Task: estimate the HSE06, as a correction to r2SCAN+rVV10 result for the (0001) surface plane of ilmenite-type ZnTiO$_3$ (R$\bar{3}$).
Answer: ionisation energy calculated with HSE06 7.32 eV and E$_{vac}$ − E$_C$ (HSE06) 2.55 eV

Q: What does HSE06, as a correction to r2SCAN give for the (001) surface of BaTeO3 (P21/m) (atoms: as cut, against: SiC)?
A: The ionisation energy calculated with HSE06 is 6.12 eV and the E$_{vac}$ − E$_C$ (HSE06) is 2.23 eV.

Q: What does HSE06, as a correction to r2SCAN+rVV10 give for the (10-1) surface of Ba2SiTe2S2 (P21/m)?
A: The ionisation energy calculated with HSE06 is 4.43 eV and the EA (HSE06, most stable surface) is 2.14 eV.

Task: estimate the HSE06, as a correction to r2SCAN+rVV10 result for the (001) surface plane of double perovskite Sr$_2$YSbO$_6$ (remark: from the mean of two faces 1.2 eV apart; about 1.5 eV more on a face of like energy).
Answer: ionisation energy calculated with HSE06 5.97 eV and EA (HSE06, most stable surface) 0.10 eV

Task: estimate the HSE06, as a correction to r2SCAN+rVV10 result for the (11$\bar{1}$) surface plane of monoclinic ordered Hg$_{0.5}$Cd$_{0.5}$O (C2/m).
Answer: ionisation energy calculated with HSE06 5.95 eV and EA (HSE06, most stable surface) 3.99 eV

Q: What does HSE06, as a correction to r2SCAN+rVV10 give for the (0001) surface of KAlMo2O8 (P-3m1)?
A: The ionisation energy calculated with HSE06 is 7.46 eV and the E$_{vac}$ − E$_C$ (HSE06) is 2.06 eV.

Q: What does HSE06, as a correction to r2SCAN+rVV10 give for the (0001) surface of Cu3ScSe3 (R-3) (atoms: as cut)?
A: The ionisation energy calculated with HSE06 is 3.85 eV and the E$_{vac}$ − E$_C$ (HSE06) is 2.20 eV.

Task: estimate the HSE06, as a correction to r2SCAN+rVV10 result for the (010) surface plane of orthorhombic Cd$_4$OS$_3$ (Pmn2$_1$).
Answer: ionisation energy calculated with HSE06 6.86 eV and E$_{vac}$ − E$_C$ (HSE06) 5.06 eV

Task: estimate the HSE06, as a correction to r2SCAN+rVV10 result for the (010) surface plane of monoclinic ordered Sr$_{0.25}$Ca$_{0.75}$HfO$_3$ (Pm) (remark: from the mean of two faces 1.8 eV apart).
Answer: ionisation energy calculated with HSE06 6.11 eV and EA (HSE06, most stable surface) 0.02 eV

Q: What does HSE06, as a correction to r2SCAN+rVV10 give for the (010) surface plane of orthorhombic ZnAlON (Pmc2$_1$)?
A: The ionisation energy calculated with HSE06 is 6.69 eV and the EA (HSE06, most stable surface) is 3.22 eV.

Task: estimate the HSE06, as a correction to r2SCAN+rVV10 result for the (010) surface plane of wolframite-type ScTaO$_4$.
Answer: ionisation energy calculated with HSE06 8.16 eV and EA (HSE06, most stable surface) 2.30 eV

Q: What does HSE06, as a correction to r2SCAN+rVV10 give for the (010) surface plane of orthorhombic Ag$_3$AsS$_4$ (Pmn2$_1$)?
A: The ionisation energy calculated with HSE06 is 6.27 eV and the EA (HSE06, most stable surface) is 4.56 eV.